First-principles data

shorted metal-ferroelectric-metal structure of Pca2_1 Hf$_{0.5}$Zr$_{0.5}$O$_{2}$(001) with Ta-terminated TaN(111) as top and bottom electrodes, 10 cation planes thick, ordered alloy, rock-salt TaN strained to fit the film, abrupt single-domain model, polarization counted from cubic fluorite, at the interface that the polarization points away from by r2SCAN+rVV10 (remark: not checked against measurements; an electrode reconstructed) → areal density of contacts between oxygen in the film and tantalum in the electrode 22.7 per nm², length of the shortest contact between oxygen in the film and tantalum in the electrode 2.12 Å, mean interfacial bond length between film O and electrode Ta 2.19 Å, areal density of contacts between hafnium in the film and tantalum in the electrode 12.6 per nm², length of the shortest contact between hafnium in the film and tantalum in the electrode 2.94 Å, mean interfacial bond length between film Hf and electrode Ta 3.47 Å